Within HSE06, a trivalent carbon defect bonded to three silicon atoms near the interface of SiO2 on the polar faces of 4H-SiC (0.8 Å into the 4H-SiC from interface 2, the C face, (000-1), of 4H-SiC against SiO2, total charge 0, reaction: C-F → bare C + F in a nearby bond) (remark: one path at one site in one model; a lower spin state wasn't relaxed; not checked against measurements) is found to have a forward barrier of 4.74 eV. Within ωB97M-V/SMD//B3LYP-D4 with no outer waters, the uncharged aqueous species [Sn(NO3)2(H2O)2] (roughly pentagonal pyramidal, singlet, ligand bound by 4 O; ligand, in any protonation state: nitrate) is found to have an intrinsic atomic orbital charge on Sn of 1.20 e, a mean intrinsic atomic orbital charge per NO3 ligand of -0.72 e, a mean intrinsic atomic orbital charge per water ligand of 0.12 e and an intrinsic atomic orbital charge on the most positive H of 0.429 e. the reaction Ni(CH2CHCH2)(Cp)* → Ni(CH2CHCH)(Cp)* + H* on Al-terminated Ni2Al3(10-11) was studied in harmonic transition-state theory on rev-vdW-DF2 (remark: this method missed its lab check on barriers; the barrier may be too low, as DFT didn't follow the whole path), where its log10 of the forward rate constant in s⁻¹ (200 °C) equals 8.1, its log10 of the forward rate constant in s⁻¹ (300 °C) equals 9.0, its log10 of the forward rate constant in s⁻¹ (400 °C) equals 9.6, its log10 of the backward rate constant in s⁻¹ (300 °C, per site at unit coverages) equals -12.4 and its log10 of the reaction probability per collision from the gas (300 °C) equals 0.0. Li on the Ga site adjacent to S on the O site (Li(Ga)–S(O)) in β-gallium(III) oxide (most favourable atomic arrangement for each defect charge) was studied in DD-r2SCAN (remark: not checked against measurements), where its lowest principal value of the elastic dipole (positive if it expands the crystal) (charge 0) equals 0.6 eV, its middle principal value of the elastic dipole (positive if it expands the crystal) (charge 0) equals 11.8 eV and its highest principal value of the elastic dipole (positive if it expands the crystal) (charge 0) equals 14.3 eV. Zn on the Ga site adjacent to an As vacancy (Zn(Ga)–V(As)) in zinc-blende gallium(III) arsenide [F-43m] (net spin moment: 1 μB for charge +1, 0 μB for charge 0, metastable defect configuration for charge 0) was studied in HISS (remark: one charge is never the lowest (negative U); such values missed their lab check), where its vertical emission energy if radiative (electron capture at charge +1) equals 0.61 eV and its vertical photoionization energy (hole release from charge +1) equals 1.11 eV. Within rev-vdW-DF2, the reaction SiH2I2* → SiHI2* + H* on Si-terminated IrSi(011) (axes b < a < c) precovered with 4.4 PF3 per nm² (slab cell with a surface area of 1.57 nm²) (remark: the barrier may be too low, as DFT didn't follow the whole path) is found to have a Si-H distance in the transition state (breaking bond) of 2.19 Å, a magnitude of the transition state's imaginary frequency (rigid slab) of 48 cm-1, a net Bader charge on the adsorbate in the transition state of -0.38 e and a zero-point correction to the forward barrier of -0.09 eV. A surface O atom (bonded to Hf, and to W of the adsorbate; 2.6 Å below the adsorbate-free surface's top heavy atom) beside intact adsorbed WF6 on amorphous HfO2 with 6.7 F atoms/nm² (adsorption density 0.84 nm⁻²) was studied in HSE06 ΔSCF on r2SCAN+rVV10 geometries (remark: its lab check passed, but had no case like this; one small patch, and a learned potential made the glass; the surface is metastable, as it has a lower form; a bond of the surface opens), where its core-level O 1s binding energy (from the vacuum level of the adsorbate-free surface, calibrated to one measured line) equals 536.67 eV and its core-level O 1s binding-energy shift (relative to the substrate's own line) equals 1.05 eV. the gas-phase silylation Mo(CH2CHCH2)Cp(CO)2 + SiHCl3 → Mo(SiCl3)Cp(CO)2 + CH3CHCH2 was studied in PBE0-D3(BJ)//ωB97X-D3(BJ) (remark: not checked against measurements; an atom bridges the metal and another atom in the product), where its reaction enthalpy at 298 K equals 28.4 kJ/mol. A Ge atom (bonded to 1 F at 1.75 Å and 3 Ge at 2.40 to 2.44 Å; bonded to the added F; 1.1 Å into the Ge from the interface) at a Ge dangling bond (backed by three Ge) with added F (charge 0; 0.7 Å into the Ge from the interface) in a stack of nitrided GeO2 layer on (001)-oriented Ge was studied in HSE06 (remark: one small model of the interface), where its intrinsic-atomic-orbital (IAO) charge of Ge (ground state) equals 0.49 e. Within PBE0-D3(BJ)//ωB97X-D3(BJ), an intermediate of the gas-phase ligand exchange Mo((CH3)3CN)2(N(CH3)2)2 + BH3 → MoH((CH3)3CN)2(N(CH3)2) + BH2N(CH3)2 (S = 0, new bonds formed and old bonds not yet broken) (remark: not checked against measurements) is found to have an enthalpy at 298 K relative to the separated reactants of -175.8 kJ/mol. The reaction O-Si(NMe2)3* + NH3 → O-Si(NH2)(NMe2)2* + HNMe2 (co-reactant's ligand exchange; following O-H* + Si(NMe2)4 → O-Si(NMe2)3* + HNMe2; the grafted Si is bonded to one O of the surface) on (101) surface of α-cristobalite SiO2 with 4.9 Q³ silanols per nm² (A_cell = 1.63 nm²) was studied in transition-state theory on HSE06-D3(BJ)//r2SCAN+rVV10 with a ωB97M-V cluster correction (remark: r2SCAN+rVV10 missed its lab check on barriers; a higher saddle may lie on the way), where its log10 of the rate constant of crossing the barrier in s⁻¹ (from the adsorbed state, 300 °C) equals -3.4 and its log10 of the rate constant of crossing the barrier in s⁻¹ (from the adsorbed state, 400 °C) equals -1.4. Within harmonic transition-state theory on optB88-vdW//rev-vdW-DF2, the reaction Al(CH3)2Cl* + RuCl4* → Al(CH3)2Cl2* + RuCl3* on Al/Ru-terminated RuAl(110) (remark: the same calculation in rev-vdW-DF2 missed its lab check on barriers; close to its periodic image, so may depend on the cell's size; only an estimate, as no saddle converged; further bonds break past the saddle) is found to have a log10 of the forward rate constant in s⁻¹ (200 °C, per site at unit coverages) of -2.6, a log10 of the forward rate constant in s⁻¹ (300 °C, per site at unit coverages) of 0.1 and a log10 of the forward rate constant in s⁻¹ (400 °C, per site at unit coverages) of 2.0.